Calculated properties

r2SCAN+rVV10 run on C13H14Co (space group Pc) finished: nearest neighbours (C–H) = 1.08 Å, nearest neighbours (C–C) = 1.41 Å, nearest neighbours (Co–C) = 2.02 Å